Calculated properties

| crystal | space group | case | theory | density of states within about 0.4 eV of the Fermi level [states/eV per atom] |
|---|---|---|---|---|
| HfNbAlC | P-3m1 | - | r2SCAN | 0.325 |
| Ti₃W | Fm3̄m | - | PBE | 1.796 |
| CaGaGe | P63/mmc | neutral Ge-on-Ga antisite, 36-atom cell | PBE | 0.225 |
| YSc₂N₃ | P3̄m1 | - | TPSS | 0.036 |